Computed values

Al-substituted m-phase ZrO2 (P21/c) with an Al cation fraction of 6.25% and a compensating O-vacancy fraction of 1.56%, in-plane lattice fixed to the polar phase's (001) plane at 0% biaxial strain, most stable orientation of this phase, one Zr30Al2O63 special quasirandom structure by r2SCAN+rVV10 (remark: not checked against measurements) => ΔE relative to the polar Pca2_1 film -18.2 meV per formula unit
tetragonal (P42/nmc) HfO2 with Ba on 3.12% of the cation sites and compensating vacancies on 1.56% of the O sites, clamped to the polar phase's (001) plane at -1% biaxial strain, in its own lowest orientation, one quasi-random Hf31BaO63 cell by r2SCAN+rVV10 (remark: this method missed its lab check; the tetragonal cell is distorted, and is tetragonal only on average) => ΔE relative to the polar Pca2_1 film 70.5 meV per formula unit
tetragonal (P42/nmc) Hf0.5Zr0.5O2 with uncompensated vacancies on 1.56% of the O sites, clamped to the polar phase's (001) plane at -2% biaxial strain, in its own lowest orientation, one quasi-random Hf16Zr16O63 cell by r²SCAN (remark: the same calculation in r2SCAN+rVV10 missed its lab check) => ΔE relative to the polar Pca2_1 film 45.4 meV per formula unit
tetragonal (P42/nmc) ZrO2 with Ca on 3.12% of the cation sites and compensating vacancies on 1.56% of the O sites, clamped to the polar phase's (001) plane at -2% biaxial strain, in its own lowest orientation, one quasi-random Zr31CaO63 cell by r²SCAN (remark: the same calculation in r2SCAN+rVV10 missed its lab check) => ΔE relative to the polar Pca2_1 film 11.8 meV per formula unit
non-polar orthorhombic Hf0.5Zr0.5O2 (space group Pbcn), in-plane lattice fixed to the polar phase's (001) plane at 0% biaxial strain, most stable orientation of this phase, one Hf16Zr16O64 special quasirandom structure by r²SCAN (remark: not checked against measurements) => ΔE relative to the polar Pca2_1 film 62.8 meV per formula unit
Ca:Hf0.5Zr0.5O2 in the antipolar Pbca phase, 3.12 cation% Ca, with compensating V_O on 1.56% of O sites, in-plane lattice fixed to the polar phase's (111) plane at -2% biaxial strain, most stable orientation of this phase, one Zr16Hf15CaO63 special quasirandom structure by LDA (remark: not checked against measurements) => ΔE relative to the polar Pca2_1 film -20.0 meV per formula unit
tetragonal P42/nmc Hf0.5Zr0.5O2 with Ce substituting 6.25% of the cations, in-plane lattice fixed to the polar phase's (111) plane at -1% biaxial strain, most stable orientation of this phase, one Hf15Zr15Ce2O64 special quasirandom structure by r²SCAN (remark: the same calculation in r2SCAN+rVV10 missed its lab check) => ΔE relative to the polar Pca2_1 film 41.7 meV per formula unit
Gd-substituted m-phase Hf0.5Zr0.5O2 (P21/c) with a Gd cation fraction of 6.25% and a compensating O-vacancy fraction of 1.56%, in-plane lattice fixed to the polar phase's (111) plane at +2% biaxial strain, most stable orientation of this phase, one Hf15Zr15Gd2O63 special quasirandom structure by GGA-PBEsol (remark: not checked against measurements) => ΔE relative to the polar Pca2_1 film -5.8 meV per formula unit
Pca2₁ ZrO2 with 3.12% Ba on cation sites, compensated by vacancies on 1.56% of O sites, in-plane lattice fixed to the polar phase's (111) plane at 0% biaxial strain, most stable orientation of this phase, one Zr31BaO63 special quasirandom structure by GGA-PBEsol (remark: not checked against measurements) => ΔE relative to the polar Pca2_1 film 0.0 meV per formula unit
Pca2₁ Hf0.5Zr0.5O2 with 6.25% La on cation sites, compensated by vacancies on 1.56% of O sites, in-plane lattice fixed to the polar phase's (111) plane at +1% biaxial strain, most stable orientation of this phase, one Hf15Zr15La2O63 special quasirandom structure by LDA (remark: not checked against measurements) => ΔE relative to the polar Pca2_1 film 0.0 meV per formula unit
tetragonal (P42/nmc) ZrO2 with Ce on 6.25% of the cation sites, clamped to the polar phase's (111) plane at -1% biaxial strain, in its own lowest orientation, one quasi-random Zr30Ce2O64 cell by HSE06 on r2SCAN+rVV10 geometries (remark: the same calculation in r2SCAN+rVV10 missed its lab check) => ΔE relative to the polar Pca2_1 film 18.9 meV per formula unit
monoclinic (P21/c) HfO2 with Sr on 3.12% of the cation sites and compensating vacancies on 1.56% of the O sites, clamped to the polar phase's (001) plane at +3% biaxial strain, in its own lowest orientation, one quasi-random Hf31SrO63 cell by r2SCAN+rVV10 (remark: not checked against measurements) => ΔE relative to the polar Pca2_1 film -95.3 meV per formula unit
non-polar orthorhombic HfO2 (space group Pbcn), epitaxially strained to the (001) plane of the polar phase at +1% biaxial strain, in its own lowest-energy orientation by HSE06 on r2SCAN+rVV10 geometries (remark: not checked against measurements) => ΔE relative to the polar Pca2_1 film 28.4 meV per formula unit
Sr-substituted m-phase ZrO2 (P21/c) with a Sr cation fraction of 3.12% and a compensating O-vacancy fraction of 1.56%, in-plane lattice fixed to the polar phase's (001) plane at -3% biaxial strain, most stable orientation of this phase, one Zr31SrO63 special quasirandom structure by r²SCAN (remark: not checked against measurements) => ΔE relative to the polar Pca2_1 film -27.6 meV per formula unit
Mg-substituted m-phase HfO2 (P21/c) with a Mg cation fraction of 3.12% and a compensating O-vacancy fraction of 1.56%, in-plane lattice fixed to the polar phase's (001) plane at 0% biaxial strain, most stable orientation of this phase, one Hf31MgO63 special quasirandom structure by HSE06 on r2SCAN+rVV10 geometries (remark: not checked against measurements) => ΔE relative to the polar Pca2_1 film -57.6 meV per formula unit
tetragonal (P42/nmc) ZrO2 with Y on 6.25% of the cation sites and compensating vacancies on 1.56% of the O sites, clamped to the polar phase's (111) plane at +1% biaxial strain, in its own lowest orientation, one quasi-random Zr30Y2O63 cell by r2SCAN+rVV10 (remark: this method missed its lab check) => ΔE relative to the polar Pca2_1 film -1.4 meV per formula unit
tetragonal P42/nmc Hf0.5Zr0.5O2 with Ge substituting 6.25% of the cations, in-plane lattice fixed to the polar phase's (001) plane at +1% biaxial strain, most stable orientation of this phase, one Hf15Zr15Ge2O64 special quasirandom structure by r²SCAN (remark: the same calculation in r2SCAN+rVV10 missed its lab check; the tetragonal cell is distorted, and is tetragonal only on average) => ΔE relative to the polar Pca2_1 film -0.7 meV per formula unit
tetragonal (P42/nmc) ZrO2 with Ge on 6.25% of the cation sites, clamped to the polar phase's (001) plane at -1% biaxial strain, in its own lowest orientation, one quasi-random Zr30Ge2O64 cell by r2SCAN+rVV10 (remark: this method missed its lab check) => ΔE relative to the polar Pca2_1 film -16.9 meV per formula unit
Ga:Hf0.5Zr0.5O2 in the antipolar Pbca phase, 6.25 cation% Ga, with compensating V_O on 1.56% of O sites, in-plane lattice fixed to the polar phase's (111) plane at +1% biaxial strain, most stable orientation of this phase, one Hf15Zr15Ga2O63 special quasirandom structure by HSE06 on r2SCAN+rVV10 geometries (remark: not checked against measurements) => ΔE relative to the polar Pca2_1 film 6.5 meV per formula unit
Sc:ZrO2 in the antipolar Pbca phase, 6.25 cation% Sc, with compensating V_O on 1.56% of O sites, in-plane lattice fixed to the polar phase's (001) plane at -2% biaxial strain, most stable orientation of this phase, one Zr30Sc2O63 special quasirandom structure by r²SCAN (remark: not checked against measurements) => ΔE relative to the polar Pca2_1 film -36.4 meV per formula unit
polar orthorhombic (Pca21) ZrO2 with Si on 6.25% of the cation sites, in-plane lattice fixed to the polar phase's (111) plane at +1% biaxial strain, most stable orientation of this phase, one Zr30Si2O64 special quasirandom structure by HSE06 on r2SCAN+rVV10 geometries (remark: not checked against measurements; the polar phase is strongly distorted; the best-oriented polar phase is strongly distorted) => ΔE relative to the polar Pca2_1 film 0.0 meV per formula unit
antipolar orthorhombic (Pbca) Hf0.5Zr0.5O2 with Ti on 6.25% of the cation sites, clamped to the polar phase's (111) plane at -1% biaxial strain, in its own lowest orientation, one quasi-random Hf15Zr15Ti2O64 cell by HSE06 on r2SCAN+rVV10 geometries (remark: not checked against measurements) => ΔE relative to the polar Pca2_1 film -12.4 meV per formula unit
Pca2₁ Hf0.5Zr0.5O2 with 6.25% Sc on cation sites, compensated by vacancies on 1.56% of O sites, in-plane lattice fixed to the polar phase's (001) plane at +1% biaxial strain, most stable orientation of this phase, one Hf15Zr15Sc2O63 special quasirandom structure by LDA (remark: not checked against measurements) => ΔE relative to the polar Pca2_1 film -5.1 meV per formula unit
antipolar orthorhombic (Pbca) ZrO2 with Gd on 6.25% of the cation sites and compensating vacancies on 1.56% of the O sites, clamped to the polar phase's (111) plane at 0% biaxial strain, in its own lowest orientation, one quasi-random Zr30Gd2O63 cell by LDA (remark: not checked against measurements) => ΔE relative to the polar Pca2_1 film -7.5 meV per formula unit